Fe3Co2In3 in R3m, no. 160 / r²SCAN / density 8.88 g/cm³ / energy above competing phases 350 meV/atom / cohesive energy 3.60 eV/atom / states at Fermi level 0.55 per eV per atom